Simulation summary

- AlInMgSc (Pmmm, No. 47): r2SCAN volume 20.2 Å3/atom
- Nb5Rb3O14 (P31m, No. 157): r2SCAN volume 15.1 Å3/atom
- MnCrTaTi (F-43m, No. 216): r2SCAN volume 14.2 Å3/atom
- Au3O2(CO3)2 (P21/c): r2SCAN volume 13.7 Å3/atom